Simulation summary

- Pr-doped monoclinic HfO2 (P21/c) with Pr on 12.5% of cation sites and charge-compensating vacancies on 3.12% of O sites, stress-free, Hf28Pr4O62 SQS supercell, one configuration: r2SCAN+rVV10 mean Bader charge of Pr 2.21 e, mean Bader charge of Hf 2.71 e, mean Bader charge of O -1.37 e